According to GW (G0W0 from PBE), MgCdSSe (P3m1) (-2.4% biaxial strain in the (10-10) plane) has a computed band gap of 2.3 eV.

At the MS2 level, Ba₂NbTiO₆ (P4/mmm, no. 123) shows a computed band gap of 0.0 eV.

According to PBE, NaLiO₈Cl₂ (Amm2, no. 38) (+2.4% biaxial (100) strain at constant perpendicular cell length) has a computed band gap of 5.3 eV.

At the LDA level, InGaSbCl (P3m1, no. 156) shows a computed band gap of 0.0 eV.